formula; space group; system; method; result
Al₅GaP₆; Cm, No. 8; (100) plane strained biaxially by +3%, remaining dimensions unchanged; GLLB-SC; electron effective mass 0.37 m_e
ZnSn₂CuO₄; P4mm, No. 99; under an applied pressure of 8 GPa; r²SCAN+rVV10; "lattice constant a 3.735 Å; lattice constant c 7.182 Å; ρ 7.131 g/cc; ⟨dNN⟩ 2.011 Å; shortest O nearest-neighbour distance 1.904 Å; first-shell O bond distance (max.) 2.148 Å"